With r2SCAN+U+rVV10, we obtain for hübnerite (MnWO4) a lowest optical vibration of 93 cm⁻¹.